Computed values

Task: estimate the LDA result for diamond-cubic germanium.
Answer: bulk modulus 69 GPa
Measurements on it find a bulk modulus of 76.8 GPa.

Q: What does r²SCAN give for the (010) surface of YIn2GaN4 in Cm (8.9 Å film)?
A: The electron affinity is 3.57 eV.

Task: estimate the RPBE result for a (11-20) film of ScInN2 (about 7 Å thick, with Y for the outermost Sc).
Answer: ionization potential 3.99 eV

Task: estimate the PBEsol result for a neutral Ge vacancy (site 1 of 5) in Sn2Ge5Si in R3m (32-atom cell).
Answer: density of states within about 0.4 eV of the Fermi energy 0.238 states/eV per atom

Q: What does LDA give for a neutral C vacancy in rock-salt HfC in Fm-3m (32-atom cell, Hf-rich)?
A: The E_f is -0.63 eV.

Q: What does MACE-MPA-0 (machine-learned potential) give for K2ZnCdO3 in No. 4?
A: The polycrystalline shear modulus in the Voigt-Reuss-Hill approximation is 23.77 GPa, the E_VRH is 62.15 GPa, the maximum zone-centre phonon frequency ω_max of the modelled cell is 517.6 cm-1, the alloy formation enthalpy from the P21/c parent compounds K2Cd2O3 and K2Zn2O3 is -1.738 meV per atom, the isotropic Poisson ratio (VRH) is 0.308 and the longitudinal sound speed in the polycrystalline material is 4.550 km/s.

Q: What does PBE+D4 give for a sheet of InGaSSe in R3m (2 layers) (remark: doubtful)?
A: The electron affinity is 4.82 eV.

Q: What does SCAN give for the (0001) surface of alpha-Zr in P63/mmc (15.4 Å film)?
A: The density of states within about 0.2 eV of the Fermi energy is 1.151 states/eV per atom.